DFT results

FeIr2Zn (C2/m) was studied in r2SCAN, where its heat of formation equals -0.16 eV/atom. Within r2SCAN, TiNbMo (I4mm) is found to have a σ_abs/V for a small spherical nanoparticle in water at λ = 400–700 nm of 11 μm²/μm³ and a σ_abs/V for a small spherical nanoparticle in water at λ = 700–1350 nm of 4.3 μm²/μm³. Within r²SCAN+U, BaTi8O16 (C2/c) is found to have an electron effective mass of 8.00 m_0. Sr2MgCu4Zn3 (P-4m2) was studied in r2SCAN, where its reflectance at 450 nm equals 71 %, its reflectance at 550 nm equals 80 %, its reflectance at 633 nm equals 82 % and its reflectance at 650 nm equals 81 %. Within r2SCAN, Ti5Fe4Ga (P4/mmm) is found to have an interband ε2 at 3 eV of 19 and an interband ε2 at 5 eV of 8.9. Within r2SCAN, YAg2Sb2 (Cmcm) is found to have an interband ε2 at 3 eV of 15 and an interband ε2 at 5 eV of 6.4. Within r2SCAN, La2Pt6CuB (R-3m) is found to have an unscreened plasma energy of the conduction electrons of 3.28 eV, a minimum unscreened plasma energy over polarizations of 2.50 eV, a first (lowest) plasmon energy of 12.05 eV, a solar absorptance of an opaque sample of 45 %, a luminous transmittance T_lum for a 10 nm thin film of 22 % and a width of the hyperbolic region of 0.00 eV. Within r2SCAN, YRh4Sn3 (R-3m) is found to have a rigidity modulus of 39.4 GPa, an elastic modulus of 107 GPa, a Poisson's coefficient ν of 0.36, a theoretical density of 9.94 g/cm³, a bulk modulus of 109 GPa and a universal anisotropy factor AU of 0.97.